DFT results

* theta-Al2O3 (space group C2/m), Ga on Al's site next to Mg on Al's site, charge 0, spin 1/2, on the Al site with 4 O at a mean 1.77 Å and the Al site with 6 O at a mean 1.93 Å, about C1 symmetry, nucleus: Al with 6 O at 1.87 to 1.97 Å, 1.97 Å from the atom with the most spin: DFT-HSE06 (remark: HSE06, which gave the structure, may spread the hole too far) ²⁷Al quadrupolar coupling constant 5.25 MHz, quadrupolar asymmetry parameter η_Q 0.57, net spin within the atom's Voronoi cell -0.006 electrons, s-projected spin magnetization within the atom's PAW sphere -0.002 electrons, PAW-sphere p spin population of the atom -0.003 electrons, atomic d spin population ρ_d (PAW sphere) -0.002 electrons